{"formula": "orthorhombic CoPt", "sg": "Pmma, No. 51", "xc": "MACE-MPA-0 (machine-learned potential)", "formation energy [eV per atom]": -0.1, "measured": "CoPt (P4/mmm): formation enthalpy -26.8 kJ/mol, or -0.139 eV/atom (ordered)"}
{"formula": "monoclinic Bi₆S₂Se₂Te₅", "sg": "C2/m, No. 12", "xc": "r²SCAN", "remark": "doubtful: it includes the strain energy of another functional's geometry", "formation energy [eV per atom]": -0.3}
{"formula": "monoclinic In₅GaP₂Bi₄", "sg": "C2, No. 5", "xc": "GGA-PBEsol", "formation energy [eV per atom]": 0.0}
{"formula": "cubic HfMoZn₄", "sg": "F4̄3m, No. 216", "xc": "rMS-RPBEl", "formation energy [eV per atom]": -0.2}